Computed values

## In4Au3PdBa2 in P-4m2
r²SCAN results
R at λ = 450 nm: 54 %
R at λ = 550 nm: 68 %
R at λ = 633 nm: 72 %
R at λ = 650 nm: 72 %

## Hf5ZrC4 in C2/m
r²SCAN results
R at λ = 450 nm: 38 %
R at λ = 550 nm: 42 %
R at λ = 633 nm: 48 %
R at λ = 650 nm: 49 %

## PtPd2W in P4mm
r²SCAN results
R at λ = 450 nm: 63 %
R at λ = 550 nm: 62 %
R at λ = 633 nm: 62 %
R at λ = 650 nm: 62 %

## Be2Ta3B4 in C2/m
r²SCAN results
R at λ = 450 nm: 50 %
R at λ = 550 nm: 53 %
R at λ = 633 nm: 52 %
R at λ = 650 nm: 52 %

## GaAuMg2 in P2_1/m
r²SCAN results
R at λ = 450 nm: 65 %
R at λ = 550 nm: 67 %
R at λ = 633 nm: 65 %
R at λ = 650 nm: 66 %

## TiFeCoGe in F-43m
r²SCAN results
R at λ = 450 nm: 52 %
R at λ = 550 nm: 49 %
R at λ = 633 nm: 46 %
R at λ = 650 nm: 46 %

## Pt6Ba2SiB in R-3m
r²SCAN results
R at λ = 450 nm: 49 %
R at λ = 550 nm: 51 %
R at λ = 633 nm: 50 %
R at λ = 650 nm: 51 %

## ZnRh2 in Cm
r²SCAN results
R at λ = 450 nm: 66 %
R at λ = 550 nm: 69 %
R at λ = 633 nm: 70 %
R at λ = 650 nm: 71 %

## AlZn3Ag3 in P6_3/m
r²SCAN results
R at λ = 450 nm: 65 %
R at λ = 550 nm: 59 %
R at λ = 633 nm: 51 %
R at λ = 650 nm: 50 %

## In2PtPd6 in Fmmm
r²SCAN results
R at λ = 450 nm: 53 %
R at λ = 550 nm: 59 %
R at λ = 633 nm: 64 %
R at λ = 650 nm: 64 %

## Rh4MgSr in F-43m
r²SCAN results
R at λ = 450 nm: 58 %
R at λ = 550 nm: 67 %
R at λ = 633 nm: 74 %
R at λ = 650 nm: 76 %

## BiSn4Ba in Immm
r²SCAN results
R at λ = 450 nm: 71 %
R at λ = 550 nm: 69 %
R at λ = 633 nm: 69 %
R at λ = 650 nm: 69 %

## Au2Ag2CaBa in P-3m1
r²SCAN results
R at λ = 450 nm: 59 %
R at λ = 550 nm: 61 %
R at λ = 633 nm: 59 %
R at λ = 650 nm: 59 %

## Ga2PtCa in Cmcm
r²SCAN results
R at λ = 450 nm: 51 %
R at λ = 550 nm: 51 %
R at λ = 633 nm: 55 %
R at λ = 650 nm: 55 %

## AgMg4Ba5 in P4/mmm
r²SCAN results
R at λ = 450 nm: 51 %
R at λ = 550 nm: 50 %
R at λ = 633 nm: 43 %
R at λ = 650 nm: 42 %

## Ga2Ir2Ba in Fddd
r²SCAN results
R at λ = 450 nm: 48 %
R at λ = 550 nm: 48 %
R at λ = 633 nm: 47 %
R at λ = 650 nm: 47 %